When randomly placed Ta vacancies in Al3Ta (I4/mmm) (D022 structure, 6.2 per 100 lattice sites, or 25% of the Ta sites) is calculated with PBEsol, the shortest Ta–Ta distance is 3.75 Å, the smallest separation between any tantalum atom and its nearest aluminum neighbour is 2.68 Å and the shortest Al–Al distance is 2.64 Å.
When random vacancies on the Si sublattice of TaSi2 (No. 180) (concentration 5% on the silicon sublattice, 3.2 per 100 sites overall) is calculated with PBEsol, the shortest Ta–Ta distance is 3.14 Å, the smallest separation between any tantalum atom and its nearest silicon neighbour is 2.55 Å and the shortest Si–Si distance is 2.47 Å.